Computed values

At the LAK with a full core hole on r2SCAN geometries level, an O atom (neighbours Zn at 1.84 Å (which has 3 O), Ga at 1.85 Å (4 O), Zn at 1.89 Å (3 O); 2.8 Å from the defect) at an O vacancy (charge +2; the missing O was bonded to 1 In and 3 Zn; nearest metals In at 2.2 Å, Zn at 2.3 Å, Zn at 2.4 Å, Zn at 2.5 Å and Ga at 3.6 Å) in InGaZnO4 in a low-density amorphous state at 5.24 g/cm³ (smeared by 1 eV, energy axis anchored to the peak position measured for ZnO) (remark: such values missed their lab check; a learned potential made the glass; includes a lasting rearrangement of the glass) shows an O K-edge XANES onset energy at σ = 0.25 Mb of 531.85 eV, an O K-edge absorption centroid position in the 528–548 eV window of 538.70 eV, an oxygen K-edge absorption peak energy (1st of 3 peaks) of 534.9 eV, an energy position of oxygen K-edge XANES peak 2 of 3 of 540.7 eV and an O K-edge XANES peak position (peak 3 of 3) of 543.4 eV.
At the r2SCAN with half a core hole level, an O atom (neighbours Ga at 1.83 Å (which has 4 O), Ga at 1.83 Å (4 O), Zn at 1.90 Å (4 O)) in amorphous mixed oxide of indium, gallium and zinc in the atomic proportions 1:4:1 (no defects, quench #1, broadening = 1 eV, energy calibrated to expt. ZnO peak) (remark: such values missed their lab check; a learned potential made the glass) shows an O K-edge XANES onset energy at σ = 0.25 Mb of 533.45 eV, an O K-edge absorption centroid position in the 528–548 eV window of 539.19 eV, an oxygen K-edge absorption peak energy (1st of 3 peaks) of 535.7 eV, an energy position of oxygen K-edge XANES peak 2 of 3 of 537.7 eV and an O K-edge XANES peak position (peak 3 of 3) of 543.8 eV.
At the r2SCAN with a full core hole level, an O atom (neighbours Zn at 1.95 Å (which has 4 O), Zn at 1.95 Å (4 O), Zn at 1.96 Å (4 O), Zn at 2.05 Å (4 O)) in amorphous Ga-Zn oxide (Ga:Zn = 1:5) (defect-free, quenched sample 4, 1 eV broadening, energy scale calibrated to ZnO's measured peak) (remark: such values missed their lab check; a learned potential made the glass) shows an O K-edge XANES onset energy at σ = 0.25 Mb of 532.34 eV, an O K-edge absorption centroid position in the 528–548 eV window of 538.47 eV, an oxygen K-edge absorption peak energy (1st of 2 peaks) of 536.3 eV and an energy position of oxygen K-edge XANES peak 2 of 2 of 538.2 eV.
According to LAK with a full core hole on r2SCAN geometries, an O atom (neighbours Ga at 1.97 Å (which has 5 O), In at 2.24 Å (4 O), In at 2.24 Å (6 O), In at 2.28 Å (5 O); 2.61 Å from the defect) at an O vacancy (charge 0; the missing O was bonded to 3 In and 1 Ga; nearest metals In at 1.7 Å, In at 2.0 Å, Ga at 2.4 Å, In at 2.7 Å and In at 3.6 Å) in indium gallium oxide (amorphous, 3 In per 1 Ga) (smeared by 1 eV, energy axis anchored to the peak position measured for ZnO) (remark: such values missed their lab check; a learned potential made the glass) has an O K-edge XANES onset energy at σ = 0.25 Mb of 531.83 eV, an O K-edge absorption centroid position in the 528–548 eV window of 538.34 eV, an oxygen K-edge absorption peak energy (1st of 2 peaks) of 533.5 eV and an energy position of oxygen K-edge XANES peak 2 of 2 of 538.4 eV.
According to r2SCAN with a full core hole, an O atom (neighbours Ga at 1.85 Å (which has 4 O), Zn at 2.02 Å (4 O), Zn at 2.07 Å (4 O), Zn at 2.15 Å (5 O)) in gallium zinc oxide (amorphous, 1 Ga per 2 Zn) (no defects, quench #3, broadening = 1 eV, energy calibrated to expt. ZnO peak) (remark: such values missed their lab check; a learned potential made the glass) has an O K-edge XANES onset energy at σ = 0.25 Mb of 532.51 eV, an O K-edge absorption centroid position in the 528–548 eV window of 538.56 eV, an oxygen K-edge absorption peak energy (1st of 3 peaks) of 534.5 eV, an energy position of oxygen K-edge XANES peak 2 of 3 of 543.0 eV and an O K-edge XANES peak position (peak 3 of 3) of 546.7 eV.
At the r2SCAN with half a core hole level, an O atom (neighbours Ga at 1.77 Å (which has 4 O), In at 2.01 Å (5 O)) in indium gallium oxide (amorphous, 1 In per 2 Ga) (no defects, quench #4, broadening = 1 eV, energy calibrated to expt. ZnO peak) (remark: such values missed their lab check; a learned potential made the glass) shows an O K-edge XANES onset energy at σ = 0.25 Mb of 530.58 eV, an O K-edge absorption centroid position in the 528–548 eV window of 538.35 eV, an oxygen K-edge absorption peak energy (1st of 2 peaks) of 534.9 eV and an energy position of oxygen K-edge XANES peak 2 of 2 of 537.7 eV.
At the r2SCAN with half a core hole level, an O atom (of a hydroxyl; neighbours Ga at 1.87 Å (which has 4 O), In at 2.17 Å (6 O); H at 0.983 Å; 0.98 Å from the defect) at interstitial H (charge +1; as a hydroxyl; nearest metals Ga at 2.3 Å, In at 2.6 Å, In at 2.8 Å, Ga at 3.1 Å and In at 3.2 Å) in amorphous mixed oxide of indium, gallium and zinc in the atomic proportions 2:1:1 (smeared by 1 eV, energy axis anchored to the peak position measured for ZnO) (remark: such values missed their lab check; a learned potential made the glass; includes a lasting rearrangement of the glass) shows an O K-edge XANES onset energy at σ = 0.25 Mb of 534.09 eV, an O K-edge absorption centroid position in the 528–548 eV window of 540.21 eV, an oxygen K-edge absorption peak energy (1st of 2 peaks) of 539.0 eV and an energy position of oxygen K-edge XANES peak 2 of 2 of 540.9 eV.
According to LAK with a full core hole on r2SCAN geometries, an O atom (of a hydroxyl; neighbours In at 2.13 Å (which has 6 O), In at 2.24 Å (6 O); H at 0.975 Å; 0.98 Å from the defect) at interstitial H (charge +1; as a hydroxyl; nearest metals In at 2.6 Å, In at 2.6 Å, In at 2.8 Å, Zn at 2.9 Å and Zn at 3.1 Å) in indium zinc oxide (amorphous, 1 In per 1 Zn) (smeared by 1 eV, energy axis anchored to the peak position measured for ZnO) (remark: such values missed their lab check; a learned potential made the glass) has an O K-edge XANES onset energy at σ = 0.25 Mb of 533.07 eV, an O K-edge absorption centroid position in the 528–548 eV window of 538.94 eV and a photon energy hν of the single maximum in the O K-edge photoabsorption cross-section of 537.0 eV.
According to r2SCAN with half a core hole, an O atom (neighbours In at 2.11 Å (which has 6 O), Zn at 2.14 Å (5 O), In at 2.15 Å (5 O), In at 2.20 Å (6 O)) in indium zinc oxide (amorphous, 5 In per 1 Zn) (no defects, quench #4, broadening = 1 eV, energy calibrated to expt. ZnO peak) (remark: such values missed their lab check; a learned potential made the glass) has an O K-edge XANES onset energy at σ = 0.25 Mb of 531.66 eV, an O K-edge absorption centroid position in the 528–548 eV window of 538.47 eV, an oxygen K-edge absorption peak energy (1st of 3 peaks) of 533.6 eV, an energy position of oxygen K-edge XANES peak 2 of 3 of 537.4 eV and an O K-edge XANES peak position (peak 3 of 3) of 539.3 eV.
At the r2SCAN with a full core hole level, an O atom (of a hydroxyl; neighbours Ga at 2.10 Å (which has 5 O), In at 2.19 Å (6 O), In at 2.28 Å (6 O); H at 0.975 Å; 0.98 Å from the defect) at interstitial H (charge +1; as a hydroxyl; nearest metals In at 2.5 Å, Ga at 2.7 Å, In at 2.7 Å, In at 2.8 Å and Ga at 2.9 Å) in amorphous In-Ga oxide (In:Ga = 1:1) (1 eV broadening, energy scale calibrated to ZnO's measured peak) (remark: such values missed their lab check; a learned potential made the glass) shows an O K-edge XANES onset energy at σ = 0.25 Mb of 533.80 eV, an O K-edge absorption centroid position in the 528–548 eV window of 539.40 eV and a photon energy hν of the single maximum in the O K-edge photoabsorption cross-section of 536.2 eV.
At the r2SCAN with half a core hole level, the O atom (of those within 4 Å) whose 1s level changes most at an O vacancy (charge +2) in gallium zinc oxide (amorphous, 2 Ga per 1 Zn) (remark: such values missed their lab check; a learned potential made the glass; some sites include a lasting rearrangement of the glass) shows a mean O K-edge absorption onset over the 9 sites bonded to 3 Ga (cross-section threshold 0.25 Mb, 1 eV broadening, calibrated to the measured ZnO peak) of 532.78 eV, an average O K-edge XAS onset for the 3 atoms with 3 Ga and 1 Zn nearest neighbors (σ_abs = 0.25 Mb, 1 eV broadening, calibrated against the measured peak of ZnO) of 532.82 eV, an average O K-edge XAS onset for the 3 atoms with 1 Ga and 3 Zn nearest neighbors (σ_abs = 0.25 Mb, 1 eV broadening, calibrated against the measured peak of ZnO) of 532.26 eV, a spectral center of mass of the oxygen K-edge XAS within 528–548 eV, after 1 eV broadening and alignment to the measured ZnO peak, mean over 34 sites of 539.10 eV, an O K-edge absorption centroid (528–548 eV, 1 eV broadening, calibrated to the measured ZnO peak, minimum over 34 sites) of 538.62 eV and a highest O K-edge XAS centroid among 34 sites (528–548 eV window, 1 eV broadening, aligned to the experimental peak of ZnO) of 539.59 eV.
According to LAK with a full core hole on r2SCAN geometries, an O atom (neighbours Ga at 1.89 Å (which has 5 O), Zn at 2.12 Å (5 O), In at 2.24 Å (6 O), In at 2.33 Å (6 O)) in amorphous mixed oxide of indium, gallium and zinc in the atomic proportions 2:3:1 (no defects, quench #3, broadening = 1 eV, energy calibrated to expt. ZnO peak) (remark: such values missed their lab check; a learned potential made the glass) has an O K-edge XANES onset energy at σ = 0.25 Mb of 531.79 eV, an O K-edge absorption centroid position in the 528–548 eV window of 538.30 eV, an oxygen K-edge absorption peak energy (1st of 2 peaks) of 533.2 eV and an energy position of oxygen K-edge XANES peak 2 of 2 of 538.4 eV.